First-principles data

At the rev-vdW-DF2//r2SCAN+rVV10 level, an inhibitor layer of hexanethiol (bound by HexSH + OH* → C6H13S* + H2O) on amorphous HfO2 with 6.7 OH per nm² (1.19 nm² cell) (remark: r2SCAN+rVV10 missed its lab check on layers' densities and losses; one patch of a glass that a learned potential made; the full layer is unfavourable at 200 °C and 100 Pa) shows an incremental reaction energy per molecule from 3.3 to 4.2 molecules per nm² of 0.09 eV and an incremental reaction energy per molecule from 4.2 to 5 molecules per nm² of 0.58 eV.
At the rev-vdW-DF2//r2SCAN+rVV10 level, an inhibitor layer of butanethiol (bound by BuSH → C4H9S* + ½ H2) on bare Co(0001) (1.47 nm² cell) (remark: r2SCAN+rVV10 missed its lab check on layers' densities and losses) shows an incremental reaction energy per molecule from 0 to 0.7 molecules per nm² of -1.96 eV, an incremental reaction energy per molecule from 0.7 to 1.4 molecules per nm² of -1.90 eV, an incremental reaction energy per molecule from 1.4 to 2 molecules per nm² of -1.92 eV, an incremental reaction energy per molecule from 2 to 2.7 molecules per nm² of -1.95 eV, an incremental reaction energy per molecule from 2.7 to 3.4 molecules per nm² of -1.65 eV and an incremental reaction energy per molecule from 3.4 to 4.1 molecules per nm² of -1.79 eV.
At the BEEF-vdW on rev-vdW-DF2 geometries level, an ordered monolayer of the thiol C6H6S (R-SH → RS* + H*, R = phenyl, H* on a surface anion) on clean anatase TiO2(101) surface (remark: not checked against measurements; a small difference, which magnifies errors) shows a ΔE_rxn per additional molecule for a coverage change from 3.45 to 5.17 nm⁻² (exothermic if negative) of 0.8 eV.
At the r2SCAN+rVV10 on rev-vdW-DF2 geometries level, an ordered monolayer of the silanetriol C12H28O3Si (O-H* + R-Si(OH)3 → O-Si(OH)2R* + H2O, R = dodecyl) on hydroxylated α-Al2O3(0001) slab with 15.3 bridging OH per nm² of surface (remark: not checked against measurements; the silanes aren't cross-linked; a small difference, which magnifies errors) shows a ΔE_rxn per additional molecule for a coverage change from 3.41 to 5.11 nm⁻² (exothermic if negative) of 0.0 eV.
At the rev-vdW-DF2 level, an ordered monolayer of the carboxylic acid C13H26O2 (R-COOH → RCOO* + ½ H2, R = dodecyl) on adsorbate-free W(110) surface (remark: not checked against measurements; a small difference, which magnifies errors; at one density or more, a carboxylate has bent over, and binds through its carbon too; at one density or more, a packing with broken molecules is lower, so the layer may not last) shows a ΔE_rxn per additional molecule for a coverage change from 3.54 to 4.04 nm⁻² (exothermic if negative) of -1.9 eV.
At the rev-vdW-DF2 level, an ordered monolayer of the aminosilane C10H17NSi (O-H* + R-SiMe2(NMe2) → O-SiMe2R* + HNMe2, R = phenyl) on α-quartz SiO2(0001) with 9.7 geminal silanols per nm² (remark: not checked against measurements; a small difference, which magnifies errors; at one density or more, includes a rearrangement of the surface) shows a ΔE_rxn per additional molecule for a coverage change from 2.44 to 3.25 nm⁻² (exothermic if negative) of 1.5 eV.
At the rev-vdW-DF2//r2SCAN+rVV10 level, an inhibitor layer of bis(dimethylamino)dimethylsilane (bound by SiMe2(NMe2)2 → SiC6H17N2* + ½ H2) on Mo(110) (clean surface) (in-plane cell area 1.54 nm²) (remark: r2SCAN+rVV10 missed its lab check on layers' densities and losses; its electronic state is in doubt; the full layer is bonded otherwise than a lone molecule) shows an incremental reaction energy per molecule from 2 to 2.6 molecules per nm² of 0.91 eV.
According to rev-vdW-DF2//r2SCAN+rVV10, an inhibitor layer of methanesulfonic acid (bound by MeSO3H → CH3SO3* + ½ H2) on Cu(111) (clean surface) (in-plane cell area 1.48 nm²) (remark: r2SCAN+rVV10 missed its lab check on layers' densities and losses) has an incremental reaction energy per molecule from 0 to 0.7 molecules per nm² of -0.95 eV, an incremental reaction energy per molecule from 0.7 to 1.3 molecules per nm² of -0.88 eV, an incremental reaction energy per molecule from 1.3 to 2 molecules per nm² of -0.87 eV, an incremental reaction energy per molecule from 2 to 2.7 molecules per nm² of -0.90 eV, an incremental reaction energy per molecule from 2.7 to 3.4 molecules per nm² of -0.98 eV and an incremental reaction energy per molecule from 3.4 to 4 molecules per nm² of -1.06 eV.
At the RPBE//r2SCAN+rVV10 level, an inhibitor layer of hexafluoroacetylacetone (enol) (bound by Hhfac → C5HO2F6* + ½ H2) on Ru(0001) (clean surface) (in-plane cell area 1.57 nm²) (remark: r2SCAN+rVV10 missed its lab check on layers' densities and losses) shows an incremental reaction energy per molecule from 0 to 0.6 molecules per nm² of 0.12 eV, an incremental reaction energy per molecule from 0.6 to 1.3 molecules per nm² of 0.26 eV, an incremental reaction energy per molecule from 1.3 to 1.9 molecules per nm² of 0.87 eV, an incremental reaction energy per molecule from 1.9 to 2.5 molecules per nm² of 1.48 eV and an incremental reaction energy per molecule from 2.5 to 3.2 molecules per nm² of 2.77 eV.
At the r2SCAN+rVV10 level, an inhibitor layer of benzotriazole (bound by benzotriazole → C6H4N3* + ½ H2) on bare TiN(100) (1.78 nm² cell) (remark: this method missed its lab check on layers' densities and losses; its electronic state is in doubt) shows an incremental reaction energy per molecule from 3.4 to 3.9 molecules per nm² of -2.23 eV, an incremental reaction energy per molecule from 3.9 to 4.5 molecules per nm² of -1.76 eV, an incremental reaction energy per molecule from 4.5 to 5 molecules per nm² of -0.96 eV and an incremental reaction energy per molecule from 5 to 5.6 molecules per nm² of 1.17 eV.
At the r2SCAN+rVV10 level, an inhibitor layer of butanethiol (bound by BuSH + OH* → C4H9S* + H2O) on native copper oxide modeled as Cu2O(100) with 5.6 bridging OH nm⁻² (in-plane cell area 1.43 nm²) (remark: this method missed its lab check on layers' densities and losses) shows an incremental reaction energy per molecule from 4.2 to 4.9 molecules per nm² of -1.28 eV and an incremental reaction energy per molecule from 4.9 to 5.6 molecules per nm² of -1.35 eV.
According to rev-vdW-DF2, an ordered monolayer of the thiol C4H10S (R-SH → RS* + H*, R = butyl, H* on a surface anion) on bare wurtzite ZnO(10-10) (remark: not checked against measurements; a small difference, which magnifies errors) has a ΔE_rxn per additional molecule for a coverage change from 2.98 to 3.98 nm⁻² (exothermic if negative) of -2.0 eV and a ΔE_rxn per additional molecule for a coverage change from 3.98 to 4.47 nm⁻² (exothermic if negative) of -1.3 eV.
At the optB88-vdW//r2SCAN+rVV10 level, an inhibitor layer of ethanol (bound by EtOH → C2H5O* + H*, opening a bond of the surface) on amorphous Si3N4 with 4.3 NH2 and 4.3 NH per nm² (1.16 nm² cell) (remark: r2SCAN+rVV10 missed its lab check on layers' densities and losses; one more molecule would fit; one patch of a glass that a learned potential made; sensitive to the site; the slab has a lower form; this layer may not form) shows an incremental reaction energy per molecule from 0.9 to 1.7 molecules per nm² of -1.46 eV and an incremental reaction energy per molecule from 1.7 to 2.6 molecules per nm² of -0.98 eV.